We ran MACE-MPA-0 (machine-learned potential) on a 2D form of Bi<sub>2</sub>SnTe<sub>4</sub> and found that its min. optical phonon freq. at Γ (imag. as negative) is 25.67 cm-1.

When Ni<sub>2</sub>Pd (P6<sub>3</sub>/mmc, No. 194) is calculated with SevenNet-l3i5 (machine-learned potential), the heat of formation is 0.14 eV/atom.

When ZrTi<sub>2</sub>WN<sub>4</sub> (P2/m, No. 10) is calculated with DFT-PBE (remark: doubtful: it includes the strain energy of another functional's geometry), the heat of formation is -1.24 eV/atom.

When SnSiO4 (I-4m2) is calculated with DFT (LDA), the bulk modulus is 199 GPa.

We ran DFT-PBEsol on indium gallium zinc oxide (R3m, No. 160) and found that its hole effective mass (harmonic mean over directions) is 0.962 mₑ.

When W3PtS2Se6 (P3m1) is calculated with GFN1-xTB (tight binding) (remark: without LO-TO splitting), the highest Γ-point phonon frequency is 420 cm-1.

When Pb<sub>2</sub>SbBr (P3m1, No. 156) ((0001) in-plane biaxial strain of +0.75%) is calculated with PET-OMat-S (machine-learned potential), the strain-induced change in total energy is 0.588 meV per atom and the average in-plane normal stress (+ tensile, − compressive) is 0.296 GPa.

When tetragonal lithium indate ((100) in-plane biaxial strain of +2.4%) is calculated with DFT-PBEsol, the average volume per atom is 11.2 Å^3/atom.